r2SCAN+rVV10 gives O-deficient t-ZrO$_{2}$ (P42/nmc) with 3.12% of O sites vacant and uncompensated (clamped to the polar phase's (111) plane at +2% biaxial strain, in its own lowest orientation, Zr32O62 cell) (remark: not checked against measurements) a ⟨ε$_{∞}$⟩ of 5.52.
DFT-LDA gives polar orthorhombic (space group No. 29) Hf$_{0.5}$Zr$_{0.5}$O$_{2}$ co-substituted with La (12.5% of cation sites) and Ge (6.25% of cation sites) plus compensating O-site vacancies (3.12% of O sites) (stress-free, one quasi-random Hf13Zr13La4Ge2O62 cell) (remark: not checked against measurements; the polar phase is strongly distorted) a ⟨ε$_{∞}$⟩ of 5.17.
GGA-PBEsol gives tetragonal Hf$_{0.5}$Zr$_{0.5}$O$_{2}$ in P42/nmc with W at 6.25% of the cation sites and cation vacancies at 3.12% of the cation sites for charge neutrality (stress-free, one quasi-random Zr15Hf14W2O64 cell) (remark: not checked against measurements; the tetragonal cell is distorted, and is tetragonal only on average) a ⟨ε$_{∞}$⟩ of 5.37.
r2SCAN meta-GGA predicts that tetragonal Hf$_{0.5}$Zr$_{0.5}$O$_{2}$ in P42/nmc with Al at 6.25% and Ga at 6.25% of the cation sites and O vacancies at 3.12% of the O sites for charge neutrality (stress-free, one quasi-random Hf14Zr14Al2Ga2O62 cell) (remark: not checked against measurements; the tetragonal cell is distorted, and is tetragonal only on average) has a ⟨ε$_{∞}$⟩ of 4.64.